With DFT-PBEsol, we obtain for Mg3VO4 (P2/c) (-2.4% biaxial strain in the (100) plane) a magnetic moment of 0.00 Bohr magnetons per atom.

Calculations on MnRh2Ga (Fm-3m) (+1.5% [001] uniaxial strain, lateral dimensions fixed) with DFT-PBEsol yield a magnetic moment of 1.02 Bohr magnetons per atom.

Calculations on MnFe2Co3 (P4/mmm) (biaxially strained by +2.4% in the (110) plane, cell otherwise fixed) with HISS yield a magnetic moment of 2.47 Bohr magnetons per atom.

With TASK, we obtain for GdScCu2O2Te2 (P4mm) a magnetic moment of 0.87 Bohr magnetons per atom.

Calculations on Y2Co2Cu (Immm) (fixed Y2Ir2Cu cell) with PBEsol+SOC yield a magnetic moment of 0.08 Bohr magnetons per atom.

Calculations on L12 Ni3Fe with WC yield a magnetic moment of 1.19 Bohr magnetons per atom. When it is measured, the saturation moment per atom is 1.22 μB (single crystal, 300 K, atomically ordered, volume magnetization).

Calculations on TiPt2Se4Te2 (P-3m1) (+2% [11-20] uniaxial strain, lateral dimensions fixed) with v2-sregTM yield a magnetic moment of 0.03 Bohr magnetons per atom.

With BEEF-vdW, we obtain for Ti5MoN6 (P-62m) a magnetic moment of 0.24 Bohr magnetons per atom.

With DFT-r2SCAN, we obtain for Pd4Ni (Fmmm) a magnetic moment of 0.45 Bohr magnetons per atom.

Calculations on Fe2Co3Pd (P4mm) (fixed Fe2Co3Ni cell) with DFT-PBEsol yield a magnetic moment of 1.61 Bohr magnetons per atom.

With DFT-HSE06, we obtain for Lu6CoRhNi4 (I4/mmm) a magnetic moment of 0.26 Bohr magnetons per atom.

Calculations on Fe5Ir (Cmmm) with DFT-r2SCAN yield a magnetic moment of 2.44 Bohr magnetons per atom.

Calculations on TaTiNi2Ge4 (P4mm) (at 10 GPa) with DFT (LDA) yield a magnetic moment of 0.00 Bohr magnetons per atom.

Calculations on Ag2FeSnS4 (Fmm2) with OFR2 yield a magnetic moment of 0.00 Bohr magnetons per atom.

With DFT-r2SCAN, we obtain for VZnGa2 (P4/mmm) a magnetic moment of 0.29 Bohr magnetons per atom.

Calculations on Cr2InGaO8 (Imm2) (fixed Mo2InGaO8 cell) with HISS (remark: doubtful: the cell isn't fully relaxed) yield a magnetic moment of 0.17 Bohr magnetons per atom.